DFT results

rev-vdW-DF2 predicts that cyclo[C(CH3)(SiH2)CHCHCHCH] adsorbed on Si-terminated PtSi(011) (axes b < a < c) has a shortest bond from adsorbate Si to surface Pt of 2.42 Å, a shortest bond from adsorbate C to surface Si of 1.96 Å, a longest C-C bond length within the adsorbate of 1.57 Å, a C-Si bond length within the adsorbate of 1.90 Å and a Si-H bond length within the adsorbate of 1.50 Å.

RPBE predicts that SiH4(ads) on clean Pt(111) (coverage 0.94 per nm², reacted: split into SiH (on Pt) and 3 × H (on Pt), 3 Si-H bonds opened) has a shortest bond from adsorbate Si to surface Pt of 2.29 Å.